[r2SCAN] α-Al2O3 in R-3c, Ru on Al's site, in its lowest form at each charge (remark: the supercell may bias an open shell's anisotropy; not checked against measurements): biaxial strain coefficient of the formation energy, (001) plane, tensile strain positive, charge state q = 0 = -169 meV/%, slope of defect formation energy vs. axial tensile strain, uniaxial stress in the [100] direction, q = 0 = -60 meV/%
[B3LYP-D4/C-PCM] the first transition state in the aqueous cleavage of the Si-Si bond of Si(SiH3)2(OH)-SiH3 (a cluster model of silicon) by HO2⁻ (keeping its O-O bond), 3 further explicit waters, etchant at 1 mol/L, associative path; at this point: Si-O forms: interatomic distance r(Si-Si) for the bond to the departing group = 2.352 Å, abs(ν_imag) = 88 cm-1, incipient Si–O bond length = 2.301 Å, forming bond–leaving group bond angle = 82 degrees
[r2SCAN on r2SCAN+rVV10 geometries] adsorbate-free Ru(0001), F atom (in F3S; bonded to S; F-S 1.63 Å; one of 2 alike) of reacted SF4 (split into F3S (on Ru) and F (on Ru)), coverage 0.99 per nm² (remark: other products may be lower): ground-state Bader charge of F = -0.65 e, Bader charge on F in the core-hole state, including the charge of the hole = 0.00 e, Bader electron gain ΔN of the adsorbate in response to core ionization (overestimates the transferred charge) = 0.76, spread of initial-state F 1s binding-energy shifts over like sites (maximum minus minimum) = 0.15 eV
[r2SCAN ΔSCF on r2SCAN+rVV10 geometries] dehydrated amorphous SiO2 surface exposing strained silicon atoms and bearing 1.4 free OH groups per square nanometer, S atom (bonded to H and C, and to Si of the surface) of intact adsorbed BuSH, coverage 0.69 per nm² (remark: not checked against measurements; one small patch, and a learned potential made the glass; the surface is metastable, as it has a lower form): core-level S 2p3/2 binding-energy shift (relative to S bonded to H and C in gaseous BuSH) = 1.76 eV, initial-state part of the S 2p3/2 shift (relative to S bonded to H and C in gaseous BuSH) = 2.82 eV, final-state (screening) part of the S 2p3/2 shift (relative to S bonded to H and C in gaseous BuSH) = -1.06 eV
[HSE06//r2SCAN+rVV10] fluorinated cubic bixbyite In2O3(111) (initial bridging F density 3.4 nm⁻²) at an adsorbed HF coverage of 4.5 nm⁻², 1.78 nm² cell (remark: a rebuilt layer, which a real surface needn't reach): VBM of the upper half of the slab vs. vacuum = -8.45 eV, local LUMO energy in the slab's upper half (vacuum level as zero) = -5.56 eV
[r2SCAN-D4/SMD//B3LYP-D4] aqueous-phase Si–N bond breaking by H3PO4 in silicon nitride modeled by the Si(NH2)2F-NHSiH3 cluster, 6 further explicit waters, etchant at 1 mol/L, associative path (remark: this method missed its lab check): G(INT3, adduct) − G(separated reactants) at 25 °C = -58.9 kJ mol⁻¹, Gibbs free energy of the fourth transition state (H transfer) relative to the separated reactants at 25 °C = -67.8 kJ mol⁻¹, ΔG of adduct intermediate IM4 with respect to the separate reactants at 25 °C = -79.6 kJ mol⁻¹, free energy of intermediate 5 (adduct) at 25 °C with respect to the separated reactants = -107.4 kJ mol⁻¹, ΔG(TS6, Si–N cleavage) vs. separated reactants at 25 °C = -77.7 kJ mol⁻¹, G(product complex) − G(separated reactants) at 25 °C = -102.1 kJ mol⁻¹
[HSE06 on r2SCAN+rVV10 geometries] Lu-doped wurtzite AlN with Lu on 8.33% of cation sites, (0001) film at -1% biaxial strain, one quasi-random Al44Lu4N48 cell, uniform polarization reversal through the layered hexagonal structure: computed bandgap energy (at the transition state) = 4.04 eV
[r2SCAN] oxygen vacancy (V_O) in amorphous gallium zinc oxide with Ga:Zn = 1:2, 156-atom sample no. 1, Fermi level at the conduction band minimum, against ½O2 (remark: a learned potential made the glass; not checked against measurements): formation energy of the most stable site plus percolation barrier for migration, charge +2 = 4.10 eV
[PBEsol] molybdenum in No. 229, substitutional Ru (Mo site) at the 1/2⟨111⟩ dislocation of screw character, Burgers vector 1/2⟨111⟩, line along ⟨111⟩, one defect per 8.1 Å of line (remark: the same calculation in r2SCAN missed its lab check in other metals): Eb to the dislocation, positive if attractive = 0.58 eV
[rev-vdW-DF2] (2×1) Si(001) with H termination everywhere else, band of the antisymmetric Si-H stretch of SiH2 bonded to Cl and Si (one mode per cell) at the reacting site after the step SiH2Cl2(g) → SiH2Cl* + Cl* (at the two atoms of one dimer (bare Si and bare Si)), 2.4 nm² cell (remark: the product may have lower forms): harmonic frequency = 2147 cm-1
[harmonic transition-state theory on RPBE//rev-vdW-DF2] reaction CH3C(O)CHC(O)CHO* + O* → CH3C(O)CHC(O)CO* + OH* on the Cu(111) surface (remark: the barrier may be too low, as DFT didn't follow the whole path): log10 of the forward reaction rate per site in s⁻¹ at unit coverages and 200 °C = 11.3, log10 of the forward reaction rate per site in s⁻¹ at unit coverages and 300 °C = 11.9, log10 of the forward reaction rate per site in s⁻¹ at unit coverages and 400 °C = 12.4, base-10 logarithm of the per-site reverse rate constant in s⁻¹ at 300 °C and unit coverages = 6.6
[PBEsol + Kubo-Greenwood] tungsten carbide in No. 187, randomly distributed substitutional B on C sites, 2.9 per 100 lattice sites, or 6% of the C sites, atoms at rest, averaged over directions (remark: not checked against measurements; over 15% unsure, as the sampled cells differ; the extrapolation to zero broadening is over 20% unsure): residual resistivity ρ0 = 10.6 μΩ cm, residual resistivity per unit defect concentration = 3.6 μΩ cm per % of sites